{"compound": "GaN", "system": "complex of In at the Ga position and B at the Ga position, lowest formation energy configuration for each q", "method": "hybrid DFT (HSE06)", "remark": "not checked against measurements", "variation in defect formation energy with Fermi level at the top of the valence band, charge state +1, isotropic volume change of +1.5% [meV]": -17, "E_form(ε_biax = -2%) − E_form(ε_biax = 0), (001) plane, q = +1, E_F = E_V [meV]": -138, "E_form(ε_biax = +2%) − E_form(ε_biax = 0), (001) plane, q = +1, E_F = E_V [meV]": 272, "formation energy at -1% strain under [100] uniaxial stress relative to the unstrained crystal, charge state +1, energetically most favourable orientation, Fermi level at the valence band maximum [meV]": 5, "formation energy at +1% strain under [100] uniaxial stress relative to the unstrained crystal, charge state +1, energetically most favourable orientation, Fermi level at the valence band maximum [meV]": 45}